Simulation summary

At the SCAN level, perovskite MgGeO3 in Pnma (remark: doubtful: it includes the strain energy of another functional's geometry) shows an E − E(P4mm) of -225.1 meV atom⁻¹.

At the PBEsol+D3(BJ) level, AgIn in R-3m (remark: doubtful: it includes the strain energy of another functional's geometry) shows an E − E(P4mm) of -3.88 meV atom⁻¹.